Computed values

## bare, unpassivated (10-10) AlN, surface Al atom (bonded to 3 N, and to O of the adsorbate; 0.1 Å below the adsorbate-free surface's top heavy atom) beside intact adsorbed acetylacetone (enol), at a coverage of 1.08/nm²
HSE06 ΔSCF on r²SCAN+rVV10 geometries results
remark: its lab check passed, but had no case like this; at best metastable, as a reacted form is lower
core-level Al 2p3/2 binding-energy shift (relative to the substrate's own line): 0.58 eV

## the aqueous cleavage of the Si-O bond of Si(OH)2(O⁻)-OSiH3 (a cluster model of SiO2 in an alkali) by OH⁻, 3 further explicit waters, etchant at 1 mol/L, associative path
LC-ωPBE-D3(BJ)/SMD//B3LYP-D4 results
remark: this method missed its lab check; continuum solvation is poor at so high a charge
Gibbs energy of the reactant complex relative to the separated reactants (25 °C): 3.9 kJ/mol
Gibbs energy of the first transition state relative to the separated reactants (Si-O forms, 25 °C): 61.0 kJ/mol
Gibbs energy of the intermediate relative to the separated reactants (adduct, 25 °C): 42.7 kJ/mol
Gibbs energy of the second transition state relative to the separated reactants (Si-O breaks, 25 °C): 45.0 kJ/mol
Gibbs energy of the product complex relative to the separated reactants (25 °C): -2.1 kJ/mol

## low-density non-crystalline InGaZnO4 (mass density 5.24 g/cm³), In atom (bonded to 4 O and 1 H; to 5 O without the defect; 1.86 Å from the defect) at an O vacancy holding one H (charge +1; as H on metal; the missing O was bonded to 1 In and 2 Zn; nearest metals In at 1.9 Å, Zn at 2.2 Å, Zn at 2.3 Å, Zn at 3.3 Å and In at 4.1 Å)
LAK on r²SCAN geometries results
remark: such values missed their lab check, which had only other elements; a learned potential made the glass; includes a lasting rearrangement of the glass; the sign means little, as η is near 1
quadrupole coupling C_Q of ¹¹⁵In: -108 MHz

## Si–C bond cleavage by aqueous F⁻ in the low-k organosilicate cluster model SiF3-CH3, 1 further explicit water, etchant at 1 mol/L, associative path
DLPNO-CCSD(T)/CBS//B3LYP-D4 plus ωB97M-V/SMD solvation results
remark: this method missed its lab check; no saddle was found, so a constrained structure stands in for it; in ωB97M-V/SMD it lies below a neighboring minimum, so is no barrier from that side; with so few waters the separated reactants lie too high, so the etchant seems too reactive
Gibbs energy of the first transition state relative to the separated reactants (Si-F forms, 25 °C): 27.0 kJ/mol